Within Boltzmann equation in r2SCAN+U, monoclinic Sr7Mn4O15 (P21/c) (temperature: 600) (remark: without scattering by spins) is found to have a directionally averaged κL at 600 K (BTE, r2SCAN+U) of 1.22 W m⁻¹ K⁻¹, a κ_lat along the lowest-conductivity axis (T = 600 K, BTE, r²SCAN+U) of 1.08 W m⁻¹ K⁻¹ and a lattice thermal conductivity anisotropy κ_max/κ_min at 600 K (r2SCAN+U, BTE) of 1.26.
monoclinic AgSi2P3 (Cc) (temperature: 600, bands: hse06, carriers: electrons, doping: 19) was studied in perturbation theory (r2SCAN), where its electronic contribution to the dielectric constant as entered in AMSET equals 12.7.
tetragonal K2MgH4 (I4/mmm) was studied in G₀W₀@r2SCAN, where its calculated minimum direct gap minus fundamental gap from G0W0, excluding exciton binding equals 0.46 eV.
Within r2SCAN, Mn4FeAl5Si5 (I4mm) is found to have a shear modulus G of 144 GPa and a Young's modulus of elasticity of 342 GPa.